Calculated properties

beta-Si$_{3}$N$_{4}$, C dopant on a Si site, charge +1, Cs symmetry | r²SCAN | mean separation of the defect's carbon atom from 3 neighbouring nitrogen atoms: 1.399 Å | total magnetic moment (spin contribution): 1 μ_B